1. a free-standing (101) film of 8 cation layers cut from polar orthorhombic (Pca21) HfO2, polar axis c, 1×2 cell, with 3 × (F⁻ added on the positive face and O replaced by F on the negative face) per 73 Å² cell: r2SCAN+rVV10 (remark: not checked against measurements) cation interlayer relaxation Δd_7,8 vs. bulk (counted from the P+ surface) -4.8 %
2. slab model of the orthorhombic Pca21 Hf0.5Zr0.5O2 (011) surface (free-standing, 8 cation layers), c as the polar axis, Hf layers alternating with Zr layers, each surface carrying 1 adsorbed H2O per 37 Å²: r2SCAN+rVV10 (remark: not checked against measurements; it may have no barrier to the lower form; only metastable) cation interlayer relaxation Δd_7,8 vs. bulk (counted from the P+ surface) -11.1 %